* orthorhombic HfTiCSi (space group Pmn2$_{1}$): DFT (PBEsol) lattice parameter a 3.040 angstrom, b 6.955 angstrom, c 5.093 angstrom, calculated density 8.218 g/cm^3, mean distance to the closest neighbouring atom 2.218 angstrom, minimum distance from Ti to its nearest neighbors 2.113 angstrom
* Ge7Si (space group P3m1): DFT (PBE) lattice parameter a 4.039 angstrom, c 13.27 angstrom, calculated density 4.752 g/cm^3, mean distance to the closest neighbouring atom 2.471 angstrom
* orthorhombic Ti$_{2}$CuAl (space group Cmmm), under uniaxial strain of +1.2% in the [100] direction: r2SCAN meta-GGA lattice parameter a 5.464 angstrom, b 7.691 angstrom, c 2.884 angstrom, calculated density 5.105 g/cm^3, mean distance to the closest neighbouring atom 2.732 angstrom, minimum distance from Ti to its nearest neighbors 2.732 angstrom
* wurtzite ZnS (space group P6$_{3}$mc), under uniaxial strain of +0.75% in the [0001] direction: DFT (PBEsol) lattice parameter a 3.777 angstrom, c 6.258 angstrom, calculated density 4.187 g/cm^3, mean distance to the closest neighbouring atom 2.322 angstrom, minimum distance from Zn to its nearest neighbors 2.322 angstrom, distance from zinc to the furthest atom in its first coordination sphere 2.330 angstrom [observed: unstrained ZnS (wurtzite 2H, P63mc): density 4.09 g/cm³ (X-ray density); unstrained ZnS (wurtzite, P63mc): a = 3.82, c = 6.26 Å (300 K)]